Si-I, pair made of selenium on a lattice site and sulfur on a lattice site (Se_Si–S_Si), charge +1, spin 1/2, about C3v symmetry | r²SCAN on HSE06 geometries (remark: probably depends on the cell's size; sensitive to the k-mesh) | net spin on all the S atoms 0.02 electrons | net spin on all the Se atoms 0.02 electrons | net spin on all the Si atoms 0.96 electrons